MgBe$_{2}$P$_{2}$ in P$\bar{3}$m1, #164, uniaxially strained by -2.4% along [11$\bar{2}$0] / GGA-PBE / calculated lowest direct band-gap energy E$_{dir}$: 2.462 eV